Simulation summary

compound, symmetry, case, theory, remark, result
YZn2AlGa, P2221, -, r2SCAN-L, -, calculated band gap 0.00 eV
Ru2AgNiAl4, P4mm, -, hybrid DFT (HSE06), -, elastic constant C33 192.3 GPa; elastic constant C44 90.32 GPa; Poisson's ratio (Hill average) 0.269; longitudinal speed of sound in a polycrystal 6.115 km/s; transverse speed of sound in a polycrystal 3.439 km/s; elastic Debye temperature 476.7 K
C14H12N2O4, P-1, -, r2SCAN+D4, -, calculated band gap 3.18 eV
Ta2Nb3Ag, Cmmm, -, DFT-PBEsol, -, elastic Debye temperature 285.9 K
Ag3Cu5, Cm, -, DFT (r2SCAN), -, volume 13.8 Å³/atom
In6N3P2As, Pmm2, -, MACE-MPA-0 (machine-learned potential), -, formation energy 0.26 eV/atom
1T-NbSe2, -, "+2.4% uniaxial strain along [11-20], other dimensions held", r2SCAN+D3(BJ), -, mean distance to the nearest neighbour 2.599 Å; shortest distance from Nb to its first shell of neighbours 2.599 Å; longest distance from Nb to its first shell of neighbours 2.611 Å
MoRu5Si4, P4/mmm, -, hybrid DFT (HSE06), -, lowest optical phonon at the zone centre (negative if imaginary) 35.43 cm⁻¹
C4H4I2HgN2, C2/c, on the lattice of C4H4Br2HgN2, HSE06+D3(BJ), -, calculated band gap 1.93 eV
wurtzite MnS, -, at 4.5 GPa, mBEEF, not the ground state, magnetic moment 2.50 μB/atom
BGa2Sb3As6, P3m1, -, HSE06+D3(BJ), doubtful: it includes the strain energy of another functional's geometry, formation energy 0.15 eV/atom
PbTi2NbO6, Fm-3m, at 8 GPa, DFT-PBEsol, doubtful, volume 11.2 Å³/atom